When tetragonal Ta3Cr4 [I4/mmm, no. 139] is calculated with PBEsol, the V/N is 13.9 Å3/atom.

When rhombohedral TaTiNbW4Cr [R-3m, no. 166] (R-3m order with 0% unlike pairs) is calculated with OFR2, the mean density of states in a window of roughly ±0.4 eV centred on EF is 0.844 states/eV per atom.

When tetragonal Fe3Rh2 [P4/mmm, no. 123] is calculated with MACE-MPA-0 (machine-learned potential), the E_form is -0.05 eV/atom.

We ran r2SCAN on tetragonal Rb2TiH5 [P4/mmm, no. 123] and found that its mass density is 2.367 g/cm³, its mean NN distance is 2.151 Å, its cell parameter a is 6.467 Å, its c lattice constant is 3.754 Å and its average distance from the H site to the atoms in its nearest-neighbour shell is 1.873 Å.

When W4PdGaS8 [F-43m] is calculated with GFN1-xTB (tight binding), the bulk modulus B0 is 114 GPa.

We ran PBEsol on tetragonal Ti5MoCu4 [P4/mmm, no. 123] and found that its V/N is 14.3 Å3/atom.

We ran r2SCAN+D3(BJ) on rhombohedral Sc2GeAt2 [R-3m, no. 166] and found that its cell parameter a is 4.052 Å, its c lattice constant is 31.34 Å, its mass density is 6.513 g/cm³ and its mean NN distance is 2.876 Å.

We ran r2SCAN on Hg2Zn3SSe4 [R3m] and found that its V/N is 24.7 Å3/atom.

When tetragonal SrSnO3 [I4/mcm] is calculated with r2SCAN (remark: doubtful), the directional harmonic mean hole mass ⟨1/mh*⟩⁻¹ is 1.799 m₀.

When Fe5Pt3 [I4/mmm] is calculated with BLYP, the computed band gap is 0.00 eV.

When trigonal thallous nitrite [P3121, no. 152] (+2.4% biaxial strain in the (0001) plane) is calculated with PBEsol, the me* is 1.12 m₀.

When IrCu3Al3 [R3m] is calculated with SevenNet-l3i5 (machine-learned potential), the lowest Γ-point phonon frequency excluding acoustic modes (imaginary reported as negative) is 51.94 cm^-1.

When rhombohedral TiVN2 [R-3m, no. 166] is calculated with SCAN, the mean density of states in a window of roughly ±0.2 eV centred on EF is 0.530 states/eV per atom and the mean Fermi velocity ⟨vF⟩ is 4.712 10⁵ m/s.

We ran PBEsol on CuAl2-type iron digermanide and found that its magnetic moment per atom is 0.36 μB/atom.

When tetragonal CoAu7Si2 [I4/mmm, no. 139] (on the lattice of CoPt7Si2) is calculated with MS0, the magnetic moment per atom is 0.23 μB/atom.

We ran HSE06 on Sc2GaAlN4 [I-4] (+3% uniaxial strain along [110], other dimensions held) and found that its computed Eg^dir is 4.135 eV.